First-principles data

| Compound | Symmetry | Method | G_VRH [GPa] | VRH-averaged elastic modulus E [GPa] | Elastic modulus C11 [GPa] | Elastic modulus C12 [GPa] | Elastic modulus C13 [GPa] | Elastic modulus C33 [GPa] |
|---|---|---|---|---|---|---|---|---|
| Li2Ni2CS | P4mm | MACE-MPA-0 (machine-learned potential) | 28.91 | 76.68 | 206.0 | 45.04 | 27.15 | 97.80 |